| formula | case | functional | remark | mean La nearest-neighbour bond length [Å] | La displacement from the substitutional site [Å] | avg. NN bond length of the replaced host atom (undoped) [Å] |
|---|---|---|---|---|---|---|
| La-substituted cubic SrTiO3 (Pm-3m) ([La] = 1.0×10²¹ cm⁻³, 6.25% of Sr sites) | periodic array of neutral dopants, at the undoped r2SCAN lattice, site symmetry m-3m | r2SCAN meta-GGA | not checked against measurements; forms that distort the whole host were lower | 2.716 | 0.00 | 2.762 |